Computed values

r²SCAN+D3(BJ) run on W2Se3Te in C2/m, #12, 2D sheet, 2-layer-thick film finished: cleavage energy = 0.47 J/m^2
r²SCAN run on CuAu-ordered AlGaN2 finished: G_Hill = 118.7 GPa, modulus of elasticity (Hill average) = 297.5 GPa, GaN–AlN mixing energy (F-43m endmembers as reference) = 0.991 meV atom⁻¹, ν (Hill average) = 0.254, longitudinal wave velocity of the polycrystalline aggregate = 8.706 km s⁻¹, transverse elastic wave velocity in the polycrystal = 5.001 km s⁻¹
PBE run on PbGeCSi in R3m, #160, neutral missing C atom (VC), supercell of 28 atoms finished: largest displacement magnitude among host-lattice atoms = 0.350 Å
PET-OMat-S (machine-learned potential) run on K4I2BrCl in I4/mmm, #139 (remark: doubtful: the cell and its end members may not have kept one structure) finished: K4Br3Cl–K4I3Cl mixing energy (Im-3m endmembers as reference) = 8.930 meV atom⁻¹
PBEsol run on ramsdellite manganese dioxide (001) in Pnma, #62, 6.9 Å thin film (remark: not the ground state) finished: electron affinity χ = 6.07 eV [measured: MnO2 (β, P42/mnm): electron affinity = 5.29 eV (pyrolytic, n-type, high vacuum after heat treatment)]
rev-vdW-DF2 run on cubic perovskite BaMoO3 in Pm-3m, #221, N incorporated on the O sublattice (NO), 8.33% N doping finished: average DOS within approximately ±0.4 eV of the Fermi level = 0.352 states/eV per atom
HSE06@PBE run on potassium niobate in R-3, #148 finished: calculated band-gap energy = 5.98 eV
PBE run on GeSc2S4 in I-4m2, #119 finished: atomic volume = 20.8 Å³/atom
PW91 run on wurtzite CdTe in P63mc, (10-10) surface, 7.9 Å film finished: IP = 5.35 eV [measured: CdTe (phase not stated): ionisation energy = 5.78 eV (photothreshold)]
SCAN run on Si4Sn3Ge in P-43m, #215, Sb incorporated on the Sn sublattice (SbSn), 16.7% Sb doping finished: average DOS within approximately ±0.4 eV of the Fermi level = 0.243 states/eV per atom
PBEsol run on Li5Bi in R32, (10-10) surface, 6.1 Å film finished: calculated band-gap energy = 0.00 eV
PBEsol+D3 run on In2TeSe in P63mc, sheet, 1 layer finished: enthalpy of formation = -0.29 eV/atom
r²SCAN+D3(BJ) run on Ga3AlN4 in P-43m, Pb substituting for Al, 1 in 4 finished: cell spin magnetic moment = 0.969 μB, largest local magnetic moment (spin contribution) = 0.110 μB
PBE run on CuInSn2O6 in R3, #146 finished: average DOS within approximately ±0.4 eV of the Fermi level = 0.147 states/eV per atom
HSE06@PBE run on WZ indium phosphide (10-10), 3.6 Å thin film finished: electron affinity χ = 3.13 eV [measured: InP (cubic, F-43m): electron affinity = 4.4 eV]
HSE06@PBE run on Pb2Ge2SSe2Te, 2D sheet finished: calculated band-gap energy = 1.58 eV
LDA run on HfZrS4 in P-3m1, #164, neutral Hf self-interstitial (Hf_i), pure-element reservoirs, 24-atom supercell (remark: doubtful: it includes the strain energy of another functional's geometry) finished: E_form = -2.45 eV
PBE run on K in Im-3m, (111) surface, 16.6 Å film finished: average distance from each atom to its closest neighbor = 4.453 Å, slab thickness between the outermost nuclei = 14.87 Å, separation of the closest pair of atoms = 4.437 Å
PBE run on NbSi3C4 in P3m1, #156, neutral missing C atom (VC) (site 2 of 4), supercell of 32 atoms finished: average DOS within approximately ±0.4 eV of the Fermi level = 0.318 states/eV per atom
r²SCAN run on BST50 in Amm2, #38, In incorporated on the Ti sublattice (InTi), on 1 of 6 sublattice sites (remark: doubtful: the moment doesn't fit the electron count, so bands are partly filled on this k-mesh) finished: cell spin magnetic moment = 0.535 μB, largest local magnetic moment (spin contribution) = 0.047 μB
PBEsol run on CrMnO4 in Cmmm, #65 finished: average DOS within approximately ±0.4 eV of the Fermi level = 0.395 states/eV per atom, spin polarisation near the Fermi level = -63.62 %, largest local magnetic moment (spin contribution) = 2.404 μB
revTPSS run on chalcopyrite cadmium germanium arsenide (110), 4.2 Å thin film finished: electron affinity χ = 4.33 eV
vdW-DF-C09 run on WSiC2 in P3m1, neutral C vacancy (next to 4 W), 32-atom cell finished: average DOS within approximately ±0.4 eV of the Fermi level = 0.300 states/eV per atom
PW91 run on cesium triiodide (001) in Pnma, #62, 5.2 Å thin film finished: IP = 6.10 eV
r²SCAN run on Y-123 (YBa2Cu3O7), N incorporated on the O sublattice (NO) (site 2 of 4), 14.3% N doping finished: average DOS within approximately ±0.4 eV of the Fermi level = 0.467 states/eV per atom
RPBE run on bcc iron (111) in Im-3m, #229, 5.6 Å thin film finished: net magnetic moment μ = 2.40 Bohr magnetons per atom
MACE-MPA-0+D3(BJ) (machine-learned potential) run on WMo3Se8 in Pmm2, neutral Se vacancy (site 3 of 4), 24-atom cell, from the pure elements finished: E_form = 2.94 eV
PBE run on calcium hexaboride (110) in Pm-3m, #221, 8.8 Å thin film finished: surface energy σ = 2.94 J/m^2
HSEsol run on Pb4SO3, 2D sheet finished: IP = 4.84 eV
SevenNet-l3i5 (machine-learned potential) run on Sn2Se3S in R-3m, #166 finished: bulk modulus B = 29 GPa
PBEsol+D3(BJ) run on SrInCdSb2 in P3m1, #156, Sn incorporated on the Sb sublattice (SnSb) (next to 1 Cd and 3 In), 16.7% Sn doping finished: average DOS within approximately ±0.4 eV of the Fermi level = 0.277 states/eV per atom
PBE run on magnesium metasilicate (100) in C2/m, #12, 5.2 Å thin film finished: IP = 6.36 eV